| Compound | System | Functional | Remark | Result |
|---|---|---|---|---|
| c-indium sesquioxide | ($\mathrm{Va_{In}}$ + $\mathrm{H_{i}}$) complex, charge -2, on the In site with 6 O at 2.13 to 2.23 Å, atom: In with 6 O at 2.08 to 2.26 Å, 3.3 Å from the defect | PBEsol ΔSCF on r2SCAN geometries | such values missed their lab check, which had only other elements | indium 3d core-electron binding energy minus its value at the same site in the defect-free lattice -0.94 eV; In 3d core-level binding energy shift relative to the average over In sites in the perfect crystal -0.98 eV |
| InGaZnO$_4$ with an amorphous structure | In atom (with a share of the trapped electrons; neighbours O at 2.11, 2.12, 2.26 and 2.41 Å; nearest metal Ga at 2.64 Å; 4.52 Å from the defect) at interstitial H (charge -1; as a hydroxyl; nearest metals Ga at 2.4 Å, Zn at 2.6 Å, In at 2.8 Å, Ga at 3.1 Å and Zn at 3.3 Å) | HSE06 ΔSCF on r2SCAN geometries | not checked against measurements; a learned potential made the glass; metals trap two of the electrons, and in HSE06 such forms are almost never as stable as charge +1; includes a lasting rearrangement of the glass; without the cell's charged background, about 0.2 eV higher per unit of positive charge | E$_B$(In 3d) − ⟨E$_B$(In 3d, defect-free film)⟩ -0.35 eV |